Calculated properties

When CuAg3Zn2Si2S8 (No. 1) (+1% [010] uniaxial strain) is calculated with r²SCAN, the theoretical bandgap energy is 1.68 eV.